Calculated properties

PBEsol gives the (11-20) surface of wurtzite gallium(III) phosphide (15.3 Å film) an electron affinity of 3.95 eV. In the lab, GaP (F-43m) shows an electron affinity of 4 eV (300 K). PBEsol gives the (11-20) surface of GaAlO3 (gallium aluminum oxide) (R3c) (9.8 Å film) an electron affinity of 4.83 eV.